DFT results

NbCr2/germanium(001) contact / r2SCAN with HSE06 band edges (remark: this method failed its lab check) / Φ_Bn: 0.44 eV / Φ_Bp: 0.22 eV